| compound | space group | functional | remark | energy relative to the trigonal prismatic (2H) structure [meV/atom] |
|---|---|---|---|---|
| WS₂ | P-3m1, #164 | r²SCAN | doubtful: it includes the strain energy of another functional's geometry | 326.1 |
| ReTe2 | P-3m1 | GGA-PBEsol | doubtful: it includes the strain energy of another functional's geometry | 90.86 |
| TaS2 | R-3m | r2SCAN+rVV10 | doubtful: it includes the strain energy of another functional's geometry | 20.98 |